* cubic NaCl(100)/tetragonal AgAlSe2(101) heterointerface: r2SCAN+rVV10 with HSE06 band edges band offset VBM(NaCl) − VBM(AgAlSe2) -2.16 eV, band offset CBM(NaCl) − CBM(AgAlSe2) 2.22 eV
* Pnma CaSnO3(100) on F-43m SiGe(110): r2SCAN+rVV10 with HSE06 band edges band offset VBM(CaSnO3) − VBM(SiGe) -3.34 eV, band offset CBM(CaSnO3) − CBM(SiGe) -0.138 eV
* SiO2(001) [P41212]/monoclinic ScTaO4(110) heterointerface, fit 2: r2SCAN+rVV10 with HSE06 band edges band offset VBM(SiO2) − VBM(ScTaO4) -0.659 eV, band offset CBM(SiO2) − CBM(ScTaO4) 1.10 eV
* Pnma Sb2Se3(100) on Amm2 BaTiO3(010): r2SCAN+rVV10 with HSE06 band edges band offset VBM(Sb2Se3) − VBM(BaTiO3) 1.50 eV, band offset CBM(Sb2Se3) − CBM(BaTiO3) -0.674 eV
* hexagonal BeO(10-10)/low-BaSi2O5(100) heterointerface: r2SCAN+rVV10 with HSE06 band edges band offset VBM(BeO) − VBM(BaSi2O5) -0.567 eV, band offset CBM(BeO) − CBM(BaSi2O5) 2.35 eV
* cubic ZnTe(110)/orthorhombic BaCeO3(001) heterointerface: r2SCAN+rVV10 with HSE06 band edges band offset VBM(ZnTe) − VBM(BaCeO3) 2.25 eV, band offset CBM(ZnTe) − CBM(BaCeO3) 0.385 eV
* cubic NaBr(100)/tetragonal CuInSe2(110) heterointerface, fit 3: r2SCAN+rVV10 with HSE06 band edges band offset VBM(NaBr) − VBM(CuInSe2) -2.10 eV, band offset CBM(NaBr) − CBM(CuInSe2) 2.49 eV
* trigonal CaO2H2(0001)/trigonal La2O3(0001) heterointerface: r2SCAN+rVV10 with HSE06 band edges band offset VBM(CaO2H2) − VBM(La2O3) -0.727 eV, band offset CBM(CaO2H2) − CBM(La2O3) 0.142 eV
* monazite-type LaVO4(010)/orthorhombic Sr2Sn(001) heterointerface: r2SCAN+rVV10 with HSE06 band edges band offset VBM(LaVO4) − VBM(Sr2Sn) -4.55 eV, band offset CBM(LaVO4) − CBM(Sr2Sn) 0.0374 eV
* Pa-3 MgTe2(100) on P21 HfZrO4(001) [ferroelectric hafnia (100)]: r2SCAN+rVV10 with HSE06 band edges band offset VBM(MgTe2) − VBM(HfZrO4) 3.50 eV, band offset CBM(MgTe2) − CBM(HfZrO4) -0.482 eV
* cubic Na2S(111)/cubic ZnSe(110) heterointerface: r2SCAN+rVV10 with HSE06 band edges band offset VBM(Na2S) − VBM(ZnSe) -0.202 eV, band offset CBM(Na2S) − CBM(ZnSe) 1.04 eV
* cubic RbI(100)/rhombohedral RbTmO2(0001) heterointerface, fit 3: r2SCAN+rVV10 with HSE06 band edges (remark: 4f levels left out) band offset VBM(RbI) − VBM(RbTmO2) -3.60 eV, band offset CBM(RbI) − CBM(RbTmO2) -4.11 eV